Simulation summary

When intermetallic Y5Mg4Ru4 [I4/m, No. 87] is calculated with r2SCAN, the unsigned quadrupole coupling constant (QCC) of Ru is 11.4 MHz and the highest-frequency Ru NQR line is 3.10 MHz. We ran r2SCAN+rVV10 on the rubidium barium chromium sulfide RbBaCrS4 [P21/m, No. 11] and found that its unsigned quadrupole coupling constant (QCC) of Ba is 28.1 MHz, its highest-frequency Ba NQR line is 15.6 MHz, its Vzz(Cr) is 4.28 ×10²¹ V/m², its ηQ(Cr) is 0.00, its unsigned quadrupole coupling constant (QCC) of Cr is 15.5 MHz and its highest-frequency Cr NQR line is 7.77 MHz. When intermetallic Ca2MgIr2Al [Ibam, No. 72] is calculated with r2SCAN, the unsigned quadrupole coupling constant (QCC) of Mg is 1.38 MHz, the highest-frequency Mg NQR line is 0.375 MHz, the Vzz(Al) is -0.63 ×10²¹ V/m², the ηQ(Al) is 0.47, the unsigned quadrupole coupling constant (QCC) of Al is 2.23 MHz and the highest-frequency Al NQR line is 0.643 MHz. When the nickel gallium molybdenum oxide NiGa2MoO6 [C2/c, No. 15] is calculated with r2SCAN+U, the unsigned quadrupole coupling constant (QCC) of Ga is 17.9 MHz, the highest-frequency Ga NQR line is 9.12 MHz, the Vzz(Mo) is 14.5 ×10²¹ V/m², the ηQ(Mo) is 0.47, the unsigned quadrupole coupling constant (QCC) of Mo is 7.71 MHz and the highest-frequency Mo NQR line is 2.23 MHz. When intermetallic Y2NiPdGa4 [Amm2, No. 38] is calculated with r2SCAN, the unsigned quadrupole coupling constant (QCC) of Pd is 63.5 MHz and the highest-frequency Pd NQR line is 17.5 MHz. We ran r2SCAN+rVV10 on intermetallic RbNaAgBi [P21/m, No. 11] and found that its unsigned quadrupole coupling constant (QCC) of Bi is 239 MHz and its highest-frequency Bi NQR line is 37.8 MHz. When the strontium samarium copper sulfide SrSmCuS3 [Pnma, No. 62] is calculated with r2SCAN, the unsigned quadrupole coupling constant (QCC) of Cu is 5.33 MHz and the highest-frequency Cu NQR line is 2.75 MHz. We ran r2SCAN+rVV10 on C11H14BrNO3 [P21] and found that its unsigned quadrupole coupling constant (QCC) of Br is 543 MHz and its highest-frequency Br NQR line is 272 MHz. When (H3O)VF6 [P-1, No. 2] is calculated with r2SCAN+rVV10, the unsigned quadrupole coupling constant (QCC) of O is 9.31 MHz and the highest-frequency O NQR line is 2.79 MHz. We ran r2SCAN on the sodium palladium gallium oxide Na3PdGa3O8 [R-3m, No. 166] and found that its unsigned quadrupole coupling constant (QCC) of Ga is 12.2 MHz and its highest-frequency Ga NQR line is 6.10 MHz. When barium iridate [P63mc, No. 186] is calculated with r2SCAN, the unsigned quadrupole coupling constant (QCC) of O is 6.41 MHz and the highest-frequency O NQR line is 1.92 MHz. We ran r2SCAN+U+rVV10 on Rb2CrI2Cl2 [Cmce, No. 64] and found that its unsigned quadrupole coupling constant (QCC) of Cr is 15.0 MHz, its highest-frequency Cr NQR line is 7.58 MHz, its Vzz(I) is 24.2 ×10²¹ V/m², its ηQ(I) is 0.15, its unsigned quadrupole coupling constant (QCC) of I is 403 MHz and its highest-frequency I NQR line is 120 MHz.